DFT results

BaSrMg₂Ag₂ (space group Fmm2) by PET-OMat-S (machine-learned potential) => energy relative to the composition-weighted average of BaMgAg and SrMgAg in their I4/mmm forms 1.513 meV per atom
Ba3SrMg4Ag4 (space group Amm2) by LDA (remark: doubtful: it includes the strain energy of another functional's geometry) => energy relative to the composition-weighted average of BaMgAg and SrMgAg in their I4/mmm forms 0.100 meV per atom